Simulation summary

## gaseous Y(NH2)(NMe2)2⁻, doublet, anion of: amidobis(dimethylamido)yttrium
ωB97X-D3(BJ) results
zero-point energy: 5.000 eV

## α-quartz SiO2 (P3221), C on Si's site next to a vacancy of O, net spin 0 μB at charge -2 and 1 μB at charge -3, in a metastable form at charge -2
DFT-HSE06 results
remark: it has rearranged away from the named sites; an unsure charge correction
transition level above valence band (-2/-3): 7.49 eV
transition level below conduction band (-2/-3): 0.34 eV

## elementary step NH3* + * → NH2* + H* on Ni2Al3(10-11) with Al termination
harmonic transition-state theory on optB88-vdW//rev-vdW-DF2 results
remark: the same calculation in rev-vdW-DF2 missed its lab check on barriers
log10 of the forward rate constant in s⁻¹ (200 °C): 6.0
log10 of the forward rate constant in s⁻¹ (300 °C): 7.1
log10 of the forward rate constant in s⁻¹ (400 °C): 7.9
log10 of the backward rate constant in s⁻¹ (300 °C, per site at unit coverages): -2.2
log10 of the reaction probability per collision from the gas (300 °C): 0.0

## amorphous In-Ga oxide (In:Ga = 1:1), In atom (bonded to 5 O; 2.60 Å from the defect) at interstitial H (charge +1; as a hydroxyl; nearest metals Ga at 2.5 Å, In at 2.6 Å, Ga at 2.6 Å, Ga at 2.7 Å and In at 2.8 Å)
HSE06 on r²SCAN geometries results
remark: such values missed their lab check, which had only other elements; a learned potential made the glass; includes a lasting rearrangement of the glass
quadrupole coupling C_Q of ¹¹⁵In: -156 MHz

## wurtzite AlN (P63mc), C on N's site next to a vacancy of Al, net spin 0 μB at charge -2 and 1 μB at charge -3, in a metastable form at charge -2
HISS results
remark: the pair isn't bound at some charges
mass-weighted displacement ΔQ between the charge states (-2/-3): 1.33 amu^½ Å
largest displacement of an atom between the charge states (-2/-3): 0.13 Å

## reaction Pt(Cp)* + O* → Pt* + cyclo[CH(O)CHCHCHCH]* on Pt(111)
harmonic transition-state theory on RPBE//rev-vdW-DF2 results
remark: the saddle is only one stage's, and another may be higher; a much lower path may exist; DFT didn't follow the whole path
log10 of the forward rate constant in s⁻¹ (200 °C, per site at unit coverages): -7.7
log10 of the forward rate constant in s⁻¹ (300 °C, per site at unit coverages): -4.3
log10 of the forward rate constant in s⁻¹ (400 °C, per site at unit coverages): -1.9
log10 of the backward rate constant in s⁻¹ (300 °C, per site at unit coverages): 5.2

## the reaction Rh(cod)(Cp)* → Rh(cyclo[CCHCHCHCH])(cod)* + H* on Rh(111), cod: 1,5-cyclooctadiene
harmonic transition-state theory on optB88-vdW//rev-vdW-DF2 results
remark: the same calculation in rev-vdW-DF2 missed its lab check on barriers; an adsorbate's ring lies on the surface, and has nearly left its metal
log10 of the backward rate constant in s⁻¹ (300 °C, per site at unit coverages): -7.4

## the reaction AlI3* → AlI2* + I* on Al-terminated Al3Ti(110) precovered with 17.9 Ti per nm², 1.4 nm² cell
harmonic transition-state theory on r²SCAN+rVV10//rev-vdW-DF2 results
remark: the same calculation in rev-vdW-DF2 missed its lab check on clean surfaces' barriers; the surface itself rearranges; the program warned about an electronic state; an adsorbate has partly split; it may split as it lands; the saddle is mainly another motion than the bond's breaking; may be too fast, as any rise to the separated fragments isn't counted; further bonds break past the saddle
log10 of the forward rate constant in s⁻¹ (200 °C): 11.8
log10 of the forward rate constant in s⁻¹ (300 °C): 11.9
log10 of the forward rate constant in s⁻¹ (400 °C): 12.0

## amorphous Ga2O3 (a-Ga2O3), O atom (bonded to 3 Ga at 1.82 to 2.02 Å), defect-free quenched configuration #8
DFT-r2SCAN results
remark: such values missed their lab check; a learned potential made the glass; the sign means little, as η is near 1
quadrupole coupling C_Q of ¹⁷O: -4.81 MHz
field-gradient asymmetry η: 0.99

## pristine α-Al2O3(0001), band of the Al-O stretch of O bonded to two Al and Hf (mixed with the Al-O stretch of O bonded to three Al and Hf; one mode per cell) at the reacting site before the step HfCl3* → HfCl2* + Cl* (earlier: HfCl4 dissociates at its bond to Cl), cell area 1.4 nm²
DFT-PBEsol results
remark: such values missed their lab check in r2SCAN+rVV10; other bonds also changed, which the equation doesn't show; less sure, as it couples to atoms that were held
harmonic wavenumber: 723 cm-1

## GaAs (F-43m, #216), As vacancy at the Ga core of the Frank partial of vacancy type, partial with b = 1/3⟨111⟩ bounding a (111) stacking fault, ξ ∥ ⟨110⟩, lowest-energy core of those found, 1 defect per 16.0 Å of line length
DFT-r2SCAN results
remark: this method missed its lab check in Si; includes the potential of a charged line, which depends on the cell; may include the metastable core's own relaxation
binding energy to the dislocation (positive if they attract, Fermi level 0.09 eV above the valence band): 1.30 eV
binding energy to the dislocation (positive if they attract, Fermi level 0.85 eV above the valence band): 2.18 eV

## 6-layer MoS2 film with layer sequence AbA CaC AbA BcB AbA BcB, sites labeled bottom to top, uppercase for anions and lowercase for cations
HSE06 on r²SCAN+rVV10 geometries results
remark: not checked against measurements
mean electrostatic potential at layer 2's atoms minus layer 1's (from the bottom): 55.8 mV
mean electrostatic potential at layer 3's atoms minus layer 2's (from the bottom): -50.4 mV
mean electrostatic potential at layer 4's atoms minus layer 3's (from the bottom): -50.7 mV
mean electrostatic potential at layer 5's atoms minus layer 4's (from the bottom): 49.3 mV
mean electrostatic potential at layer 6's atoms minus layer 5's (from the bottom): -55.8 mV

## monoclinic ZrO2, point defect Tc_Zr, charge 0, spin 3/2, about C1 symmetry, nucleus: Zr with 7 O at 2.06 to 2.29 Å, 3.36 Å from the atom with the most spin
DD-PBE0 on HSE06 geometries results
remark: not checked against measurements
quadrupole coupling eQVzz/h of ⁹¹Zr: -27.3 MHz

## α-In2Se3-type monolayer of In2SeTe2 (Te-In-Se-In-Te from the bottom), single-domain polarization reversal in a frozen cell, starting from fourfold metal below, sixfold above, reaction coordinate s = path length in all-atom coordinates
r²SCAN+rVV10 results
remark: not checked against measurements
energy relative to the start at s = 0.29 Å: 5.7 meV per 5-atom cell
energy relative to the start at s = 0.58 Å: 17.4 meV per 5-atom cell
energy relative to the start at s = 0.88 Å: 35.9 meV per 5-atom cell
energy relative to the start at s = 1.18 Å: 56.9 meV per 5-atom cell
energy relative to the start at s = 1.48 Å: 76.0 meV per 5-atom cell
energy relative to the start at s = 1.78 Å: 91.8 meV per 5-atom cell

## amorphous In-Ga-Zn oxide (In:Ga:Zn = 1:1:4), In atom (with a share of the trapped electrons; neighbours O at 2.07, 2.18, 2.41, 2.46 and 2.55 Å; nearest metal In at 2.94 Å; 3.82 Å from the defect) at interstitial H (charge -1; as a hydroxyl; nearest metals Zn at 2.5 Å, Zn at 2.5 Å, Zn at 2.5 Å, Zn at 2.8 Å and Ga at 3.2 Å)
LAK on r²SCAN geometries results
remark: such values missed their lab check, which had only other elements; a learned potential made the glass; it may ionize in a larger cell; metals trap two of the electrons, and in HSE06 such forms are almost never as stable as charge +1
quadrupole coupling C_Q of ¹¹⁵In: -369 MHz
field-gradient asymmetry η: 0.52

## Si vacancy near the interface of nitrided SiO2 on the polar faces of 4H-SiC, 3.8 Å into the 4H-SiC from interface 2, the C face, (000-1), of 4H-SiC against nitrided SiO2, at a site bonded to 4 C
DFT-HSE06 results
remark: one site in one model; the defect moves or rebonds away from this site; this method missed its lab check
isotropic C-13 hyperfine coupling of the atom with the most spin (charge state 0): 63.4 MHz

## bilayer of H-WSeTe (Te-W-Se from the bottom) on H-WSeTe (Se-W-Te from the bottom) sliding from AbA BaB to AbA CbC stacking, sites labeled bottom to top, uppercase for anions and lowercase for cations
r²SCAN+rVV10 results
remark: not checked against measurements
lattice constant (fixed at the lone layer's): 3.419 Å
magnitude of the electrostatic potential step across a lone H-WSeTe layer on this lattice: 0.748 V
interlayer binding energy (in AbA BaB stacking): 22.82 meV/Å²
sliding barrier (out of AbA BaB stacking): 43.55 meV per unit cell
sliding barrier per area (out of AbA BaB stacking): 4.301 meV/Å²
sliding barrier (out of AbA CbC stacking): 0.63 meV per unit cell

## amorphous ternary oxide containing indium and zinc in a mole ratio of 2 to 1, Zn atom (bonded to 4 O; 2.20 Å from the defect) at an O vacancy holding one H (charge +1; as H on metal; the missing O was bonded to 2 In and 2 Zn; nearest metals Zn at 2.2 Å, Zn at 2.3 Å, In at 2.3 Å, In at 2.6 Å and In at 3.0 Å)
LAK on r²SCAN geometries results
remark: such values missed their lab check; a learned potential made the glass
quadrupole coupling C_Q of ⁶⁷Zn: 25.6 MHz

## IrSi (Pnma), Pd migration by the vacancy mechanism, on Ir's site, paired with a vacancy of Ir, axes b < a < c, rich limits set by the pure elements or spontaneous vacancies, ignoring other compounds
PBEsol on r²SCAN geometries results
remark: the same calculation in r2SCAN missed its lab check; an upper bound; diffusion in real samples may be far faster
activation energy of diffusion with equilibrium vacancies (Ir-rich): 4.85 eV
activation energy of diffusion with equilibrium vacancies (Si-rich): 3.40 eV

## polar Pca2₁ phase of HfO2 with 6.25 cat.% Si and 6.25 cat.% Sn, stress-free, one Hf28Si2Sn2O64 SQS, monodomain, 1 = long axis, 3 = polarization direction with fluorite as the nonpolar reference
DFT (LDA) results
remark: not checked against measurements; the polar phase is strongly distorted; uncertain, as one strain is very soft
piezoelectric constant d33: -6.2 pm/V
piezoelectric constant d31: -9.6 pm/V
piezoelectric constant d32: 2.2 pm/V
piezoelectric constant d15: -13.7 pm/V
piezoelectric constant d24: 13.8 pm/V

## amorphous In2O3 (a-In2O3), In atom (neighbours O at 2.06, 2.12, 2.19, 2.20 and 2.20 Å; nearest metal In at 3.24 Å), defect-free quenched configuration #6
HSE06 ΔSCF on r²SCAN geometries results
remark: not checked against measurements; a learned potential made the glass
core-level In 3d binding-energy shift (relative to its element's mean in the defect-free film): 0.19 eV

## Zr(OH)3-NHZr(OH)3 + H2O reaction (aq, Zr–N cleavage, cluster model of oxidized Zr nitride surface), microsolvated by 3 additional waters, hydrolysis in pure water
ωB97M-V/SMD//B3LYP-D4 results
remark: this method missed its lab check; rough, as its top isn't a saddle; the metal has fewer neighbors than in many solids, so may react far more easily than its film; the metal may hold too few waters; ωB97M-V's barriers on metals are below measured ones; forms with a further bridge, which can be much lower, were left out
Gibbs energy barrier at 25 °C (largest rise from the reactants or any minimum reached first): 54.2 kJ/mol
log10 of the Eyring rate per bond in s⁻¹ (25 °C, in pure water): 3.3

## vacancy of B beside O on N's site in free-standing monolayer h-BN
rev-vdW-DF2 results
remark: an unsure charge correction; such values missed their lab check
transition level above valence band (-1/-2): 5.45 eV
transition level relative to the vacuum level (-1/-2): -0.52 eV

## initially bare hexagonal La2O3(0001), after replacing 1.7 O per nm² by 2 Br each, reaction O(surface) + Br2(g) → 2 Br(surface) + 1/2 O2(g), 1.20 nm² cell
r²SCAN+rVV10 results
remark: not checked against measurements
mean reaction energy (from zero up to this coverage): -1.42 eV